Calculated properties

Calculations on the (100) surface of BaMgAgGe2 (I-4m2) (4.5 Å film) with HISS+SOC (remark: doubtful: it includes the strain energy of another functional's geometry) yield a surface energy per unit area of 0.83 J m⁻². Calculations on a (110)-oriented HgGeSb2 surface (I-42d) (9.0 Å thick film) with MACE-MPA-0 (machine-learned potential) yield a surface energy per unit area of 0.26 J m⁻². Calculations on the (100) surface of Sr2CuO2ClI (I4mm) (5.9 Å film) with HISS (remark: doubtful: it includes the strain energy of another functional's geometry) yield a surface energy per unit area of 0.89 J m⁻². With HSE12s, we obtain for a (101)-oriented Zn4Cu2Mg surface (I4/mmm) (7.7 Å thick film) (remark: doubtful: it includes the strain energy of another functional's geometry) a surface energy per unit area of 1.07 J m⁻².